{"formula": "Ag₃SbSe₃", "sg": "#148", "case": "point defect As_Sb, 1 out of 4", "xc": "DFT-r2SCAN", "ΔE_sub [eV]": 0.70}
{"formula": "NbCoAl₅", "sg": "#123", "case": "point defect Fe_Co, 1 out of 4", "xc": "DFT-HSE06", "electronic density of states near the Fermi level (within about 0.4 eV) [states/eV per atom]": 0.368}
{"formula": "NiNb₂S₄Se₂", "sg": "#12", "xc": "DFT-PBEsol", "electronic density of states near the Fermi level (within about 0.2 eV) [states/eV per atom]": 0.195}
{"formula": "(112̄0) ZrCuAl surface", "sg": "#187", "case": "thickness t = 4.2 Å", "xc": "DFT-PBEsol", "E_vac − EF [eV]": 4.25}
{"formula": "Si₅Ge₂Sn₃", "sg": "#44", "case": "point defect V_Ge⁰ (next to 4 Si), 30-atom supercell, elemental reference states", "xc": "OFR2", "remark": "doubtful: it includes the strain energy of another functional's geometry", "energy of formation [eV]": 3.53}
{"formula": "(101̄0) Sr₂MgS₃ surface", "sg": "#164", "case": "thickness t = 7.0 Å", "xc": "DFT (LDA)", "remark": "doubtful: it includes the strain energy of another functional's geometry", "specific surface energy [J/m2]": 1.00}
{"formula": "CaTi₂In₃Ga", "sg": "#42", "xc": "PET-OMat-S (machine-learned potential)", "E_f [eV/atom]": -0.28}
{"formula": "YPt₅As", "sg": "#123", "xc": "DFT-PBEsol", "electronic density of states near the Fermi level (within about 0.4 eV) [states/eV per atom]": 0.256}
{"formula": "TiFeCoGa", "sg": "#216", "xc": "MS-PBEl", "electronic density of states near the Fermi level (within about 0.4 eV) [states/eV per atom]": 0.210}
{"formula": "Mg3IrGa3Ge2", "sg": "P-62m", "case": "(10-10) surface, 17.7 Å film", "xc": "r2SCAN+rVV10", "E_vac − EF [eV]": 4.04}
{"formula": "Y₂Sc₃In₂N₇", "sg": "#160", "case": "point defect As_N (site 3 of 7), 1 out of 21", "xc": "SevenNet-l3i5 (machine-learned potential)", "ΔE_sub [eV]": 2.84}
{"formula": "Y₃PtGa₃Sn₂", "sg": "#189", "xc": "DFT-PBEsol", "frequency of the lowest Γ-point optical mode (negative values denote imaginary frequencies) [1/cm]": 70.78}